{"formula": "an isolated pair of neutral O and Lu atoms", "case": "lowest electronic state found, head-on collision, by centre-of-mass energy", "xc": "scalar-relativistic Hartree-Fock", "remark": "not checked against measurements", "distance of closest approach at 1000 eV [Å]": 0.4713, "distance of closest approach at 3000 eV [Å]": 0.3206}